Simulation summary

The band of the antisymmetric N-H stretch of weakly hydrogen-bonded NH2 bonded to Si (3 modes per cell) at the reacting site before the step N-H* + Hf(NEtMe)4 → N-Hf(NEtMe)3* + HNEtMe on α-cristobalite SiO2(101) with a surface NH2 density of 4.9 nm⁻² (slab model with a cell area of 1.6 nm²) was studied in rev-vdW-DF2 (remark: one of several forms of this termination), where its bond length averaged over the stretching bonds equals 1.020 Å.

The band of the Si-Si stretch of SiH2 bonded to Cl and Si (mixed with the motion of the slab's own bonds; one mode per cell) at the reacting site after the step SiH2Cl2(g) → SiH2Cl* + Cl* (at the two atoms of one dimer (bare Si and bare Si)) on otherwise H-passivated Si(001)-(2×1) surface (slab model with a cell area of 2.4 nm²) was studied in DFT-PBEsol (remark: the product may have lower forms), where its bond length averaged over the stretching bonds equals 2.337 Å.

Within r2SCAN+rVV10, the band of the antisymmetric N-H stretch of hydrogen-bonded NH2 bonded to Si (one mode per cell) at the reacting site after the step N-H* + Hf(NEtMe)4 → N-Hf(NEtMe)3* + HNEtMe on β-Si3N4(0001) surface terminated with 6.0 NH2 and 6.0 NH per nm² (slab model with a cell area of 1.5 nm²) (remark: the product may have lower forms) is found to have a bond length averaged over the stretching bonds of 1.011 Å, a bond-parallel Cartesian force constant k∥ between the two bonded atoms of 41.6 eV/Å² and a hydrogen-bonded H···N separation of 2.22 Å.